Crystal, Case, Method, Remark, Magnitude of the electrostatic potential step across a lone α-In2Se3 layer on this lattice [V]
3-layer stack of α-In2Se3 (fourfold side down) in AbBcA CaAbC BcCaB stacking, "sites lettered from the bottom, anions in capitals", r2SCAN+rVV10, not checked against measurements, 1.364